Computed values

* V_O with added N near the a-HfO2/a-InGa3Zn2O8 interface, a-InGa3Zn2O8 side of interface 1, d = 6.3 Å: HSE (remark: one site in one model; this method missed its lab check) (+1/0) charge transition level above the a-InGa3Zn2O8 VBM 1.63 eV, (0/-1) charge transition level above the a-InGa3Zn2O8 VBM 1.76 eV
* an O vacancy with added NH near the interface of amorphous Al2O3 on amorphous InGa3Zn2O8, 0.3 Å into the amorphous InGa3Zn2O8 from interface 1: TASK (remark: one site in one model; the glass itself may hold the carrier; the passivant doesn't stay bonded at the defect; the same calculation in HSE06 missed its lab check) (+1/0) charge transition level above the a-InGa3Zn2O8 VBM 0.03 eV